DFT results

Q: What does r2SCAN+rVV10 give for monoclinic MoNbSb₂Te₅Ti (Cm, #8)?
A: The net spin moment is 0.00 Bohr magnetons per atom.

Q: What does r2SCAN give for monoclinic GaNbO₁₂SbScTi₂ (Cm, #8)?
A: The net spin moment is 0.00 Bohr magnetons per atom.

Q: What does HSEsol give for cubic MgNi₃O₄ (Pm3̄m, #221)?
A: The net spin moment is 0.00 Bohr magnetons per atom.

Task: estimate the r2SCAN result for orthorhombic Co₂FeNi₃Pt₃ (Imm2, #44).
Answer: net spin moment 1.14 Bohr magnetons per atom

Task: estimate the r2SCAN+U result for trigonal Be₁₅Cr₂O₁₈ (P3̄1m, #162) (remark: the magnetic order is undecided).
Answer: net spin moment 0.00 Bohr magnetons per atom

Q: What does HSEsol give for rhombohedral BeGaNS (R3m, #160)?
A: The net spin moment is 0.00 Bohr magnetons per atom.

Task: estimate the r2SCAN result for tetragonal AcAl₂Cd₂ (I4/mmm, #139).
Answer: net spin moment 0.00 Bohr magnetons per atom

Task: estimate the r2SCAN result for orthorhombic ordered Hf₀.₅Ti₀.₅Ge₂ (F222, #22).
Answer: net spin moment 0.00 Bohr magnetons per atom

Task: estimate the r2SCAN+rVV10 result for rhombohedral AgBi₂Se₅SnTl (R3m, #160).
Answer: net spin moment 0.00 Bohr magnetons per atom

Task: estimate the r2SCAN result for monoclinic Mg₂N₇Ti₅ (C2/m, #12).
Answer: net spin moment 0.00 Bohr magnetons per atom

Q: What does r2SCAN+rVV10 give for trigonal Ga₂Mg₂S₄Se (P3̄m1, #164)?
A: The net spin moment is 0.00 Bohr magnetons per atom.

Q: What does r2SCAN give for rhombohedral Fe₃Ni₆S₈ (R3̄m, #166)?
A: The net spin moment is 0.00 Bohr magnetons per atom.

Task: estimate the r2SCAN+rVV10 result for trigonal HgSe₂Ti (P3̄m1, #164).
Answer: net spin moment 0.00 Bohr magnetons per atom

Task: estimate the r2SCAN result for hexagonal B₄HoNb (P6/mmm, #191) (remark: 4f moments left out).
Answer: net spin moment 0.00 Bohr magnetons per atom

Q: What does r2SCANh give for rhombohedral ordered Sn₀.₇₅Ge₀.₂₅S (R3, #146)?
A: The net spin moment is 0.00 Bohr magnetons per atom.

Q: What does r2SCAN give for Na2GdYSe4 (R-3m)?
A: The net spin moment is 0.00 Bohr magnetons per atom.

Q: What does HSE06 give for tetragonal CuH₂Li (P4̄m2, #115)?
A: The net spin moment is 0.00 Bohr magnetons per atom.

Q: What does r2SCAN give for tetragonal BiMn₂Te (P4/nmm, #129)?
A: The net spin moment is 0.00 Bohr magnetons per atom.

Task: estimate the r2SCAN result for TiVO4 (Aem2) (remark: the magnetic order is undecided).
Answer: net spin moment 0.17 Bohr magnetons per atom

Q: What does r2SCAN give for rhombohedral AsAuSi (R3m, #160)?
A: The net spin moment is 0.00 Bohr magnetons per atom.

Task: estimate the r2SCAN result for monoclinic Br₃OTa (P2₁/m, #11).
Answer: net spin moment 0.00 Bohr magnetons per atom

Task: estimate the PBEsol result for Zr4B6S (P63/mmc).
Answer: net spin moment 0.00 Bohr magnetons per atom

Q: What does r2SCAN give for Y5Si2Sb2 (Cmce)?
A: The net spin moment is 0.00 Bohr magnetons per atom.

Q: What does r2SCAN give for TaMo (Imma)?
A: The net spin moment is 0.00 Bohr magnetons per atom.